[HSE06] hexagonal TiMoN2 (P-6m2), P = 4 GPa: computed band-gap energy = 0.00 eV
[PBE] LaIn2SiGe (I4mm): computed band-gap energy = 0.00 eV